- crystalline Al2I6, molecular crystal, space group P21/c, Z = 2 in the primitive cell: rev-vdW-DF2 average Al–I bond length 2.589 Å, minimum intermolecular I–I distance 4.12 Å